Calculated properties

HfHCl (R-3m) by r²SCAN+rVV10 => density 7.88 g/cm³, energy relative to competing phases -9 meV atom⁻¹, crystal binding energy relative to isolated atoms 4.68 eV atom⁻¹, electronic density of states at the Fermi level N(E_F) 0.08 per eV per atom
RbNaMg2F6 (rubidium sodium magnesium fluoride) (P4mm) by r2SCAN => atomic volume 12.7 Å³/atom
AuReO4 (gold rhenium oxide) (Cmcm) by HSE06 => calculated electronic band gap 3.14 eV
KLaO2 (potassium lanthanum oxide) (R-3m) by r2SCAN => static k value 17.9
Sr2PtTiO6 (strontium platinum titanium oxide) (I4/m) by r2SCAN => atomic volume 12.1 Å³/atom
WIrPt (Pnma) by r2SCAN => density 21.09 g/cm³, crystal binding energy relative to isolated atoms 7.13 eV atom⁻¹, electronic density of states at the Fermi level N(E_F) 0.597 per eV per atom
KLiWO4 (P63) by HSE06 => calculated direct band gap 6.24 eV
Sn2SiS4 (C2/c) by r²SCAN+rVV10, averaged at 300 K => avg. m_h* 1.56 m_0
Zr3Ir2PtAl3 (P-62m) by PBEsol => atomic volume 17.1 Å³/atom
Cu2ZnB2Se5 (C2) by HSE06 => calculated electronic band gap 2.52 eV
Ti3Os (Pm-3n) by r2SCAN => atomic volume 15.6 Å³/atom
Na2Ti2As2O (I4/mmm) by r²SCAN+rVV10 => maximum on-site magnetic moment 0.47 μ_B, magnetisation μ_0M 0.00 T, FM stabilisation energy against the most favourable competing order -21 meV per magnetic atom